Computed values

1. PbGe₂Si₉C₁₂ (space group P3m1): GFN1-xTB (tight binding) S-wave velocity of the polycrystalline material 5.302 km/s, Debye temperature ΘD from the average sound velocity 768.3 K
2. HgMg₄ZnS₄Se₂ (space group Cm): PET-OMAD-S (machine-learned potential) S-wave velocity of the polycrystalline material 2.080 km/s, Debye temperature ΘD from the average sound velocity 243.6 K
3. FeCoPt₆Ni₄ (space group I4/mmm): EAM (force field) S-wave velocity of the polycrystalline material 1.860 km/s, Debye temperature ΘD from the average sound velocity 267.9 K
4. ScInO₃ (space group Pna2₁): MACE-MPA-0 (machine-learned potential) S-wave velocity of the polycrystalline material 3.614 km/s, Debye temperature ΘD from the average sound velocity 522.4 K
5. In₂Al₂As₃Sb (space group Amm2): LDA S-wave velocity of the polycrystalline material 2.468 km/s, Debye temperature ΘD from the average sound velocity 275.4 K
6. YScP₂O₈ (space group I4̄m2): PBE S-wave velocity of the polycrystalline material 4.021 km/s, Debye temperature ΘD from the average sound velocity 592.8 K
7. Ta₈Co₃Ni (space group P422): PET-OMat-S (machine-learned potential) S-wave velocity of the polycrystalline material 2.136 km/s, Debye temperature ΘD from the average sound velocity 286.5 K
8. TaNb₇C₂N₂ (space group Pm): PET-OMat-S (machine-learned potential) S-wave velocity of the polycrystalline material 3.199 km/s, Debye temperature ΘD from the average sound velocity 441.5 K
9. L12 Ag₃Au (space group Pm3̄m): MACE-MPA-0 (machine-learned potential) S-wave velocity of the polycrystalline material 1.503 km/s, Debye temperature ΘD from the average sound velocity 192.5 K
10. Ba2Cl3F (space group Pmc21): PBEsol S-wave velocity of the polycrystalline material 1.566 km/s, Debye temperature ΘD from the average sound velocity 179.0 K
11. Ni₅PtSi₃ (space group Amm2): MACE-MPA-0 (machine-learned potential) (remark: doubtful: it relaxed to a cell whose proportions differ from the given one's by over 8%) S-wave velocity of the polycrystalline material 2.356 km/s, Debye temperature ΘD from the average sound velocity 346.0 K
12. NaLiAl₂O₄ (space group C222₁): SevenNet-0 (machine-learned potential) S-wave velocity of the polycrystalline material 4.019 km/s, Debye temperature ΘD from the average sound velocity 583.1 K
13. Sn₂SiGeO₈ (space group Immm): MACE-MPA-0 (machine-learned potential) S-wave velocity of the polycrystalline material 4.321 km/s, Debye temperature ΘD from the average sound velocity 650.3 K
14. ScIn4AlN6 (space group Pm): PET-OMat-S+D3(BJ) (machine-learned potential) S-wave velocity of the polycrystalline material 3.742 km/s, Debye temperature ΘD from the average sound velocity 544.2 K
15. MgZnCdO3 (space group Cm): SevenNet-0 (machine-learned potential) S-wave velocity of the polycrystalline material 2.557 km/s, Debye temperature ΘD from the average sound velocity 358.2 K
16. ScGaIn₂O₆ (space group R3): SevenNet-l3i5 (machine-learned potential) S-wave velocity of the polycrystalline material 3.329 km/s, Debye temperature ΘD from the average sound velocity 484.3 K